BaAl2O4(10-10) surface (P6_322), top layer Ba2O2, then Al2O, from the bulk band edges | HSE06 hybrid DFT | electron affinity: 0.23 eV
Ag3CuIn4Te8 (P-4), (001) surface, ending in half a plane of Te over AgIn, 2 Te, AgIn, 2 Te and CuIn, from the bulk band edges | r²SCAN+rVV10 | electron affinity: 4.06 eV
FePtSbO6(10-12) surface (P-31c), top layer 2 O, then 2 O and PtSb, from the bulk band edges | r²SCAN+U | electron affinity: 5.51 eV
La2MoO6 (I-42m), (102) surface, ending in O (out of LaO) over La (out of LaO) and O, from the bulk band edges | r2SCAN meta-GGA | electron affinity: 2.53 eV
Ba2SmNbO6(100) surface (Fm-3m), top layer SmNbO4, then O, from the bulk band edges | HSE06 hybrid DFT (remark: 4f levels left out) | electron affinity: 1.39 eV
ordered GeSe0.5S0.5(110) surface (Pmc2_1), top layer SeS, then Ge, from the bulk band edges | HSE06 hybrid DFT | electron affinity: 4.01 eV
CaMgSi2O6(110) surface (C2/c), top layer O, then Ca, from the bulk band edges | r2SCAN meta-GGA | electron affinity: 2.22 eV
NH4AsO2(10-2) surface (P2_1/c), top layer H, then N, from the bulk band edges | r²SCAN+rVV10 | electron affinity: 0.86 eV